Q: What does r2SCAN+rVV10 give for the reaction N-H* + Ge(OEt)4 → N-Ge(OEt)3* + EtOH (first ligand exchange) on β-Si3N4(0001) with 6.0 NH2 and 6.0 NH per nm² (1.50 nm² cell) (remark: not checked against measurements)?
A: The ΔE_ads of the pre-reaction complex (negative when bound) is -1.00 eV, the final-state energy with the by-product desorbed, referenced to the isolated reactants is -0.45 eV, the E(separated products) − E(separated reactants) at the best site found is -0.53 eV, the reaction energy from isolated reactants to adsorbed products (before desorption) is -0.88 eV and the volatile by-product desorption energy is 0.42 eV.

Task: estimate the HSE06-D3(BJ)//r2SCAN+rVV10 with a CCSD(T) cluster correction result for the reaction O-GeMe3* + H → O-GeMe2* + CH4 (ligand's removal by a hydrogen atom; following O-H* + GeMe4 → O-GeMe3* + CH4; the grafted Ge is bonded to one O of the surface) on hydroxylated α-cristobalite SiO2(101) (single silanols, 4.9 OH/nm²) (1.63 nm² surface cell) (remark: not checked against measurements).
Answer: ΔE_ads of the pre-reaction complex (negative when bound) 0.00 eV, final-state energy with the by-product desorbed, referenced to the isolated reactants -1.04 eV, reaction energy from isolated reactants to adsorbed products (before desorption) -1.22 eV and volatile by-product desorption energy 0.18 eV